| Compound | Symmetry | Method | Result |
|---|---|---|---|
| Ba2Ag7Ga2 | C2/m | r2SCAN | permittivity at 633 nm (ε1) -11; permittivity at 633 nm (ε2) 14 |
| CaAg2MnBr6 | R-3, #148 | r2SCAN+U+rVV10 | mean Bader charge (Ag) 0.51 e; mean Bader charge (Ca) 1.56 e; mean Bader charge (Mn) 1.38 e; mean Bader charge (Br) -0.66 e |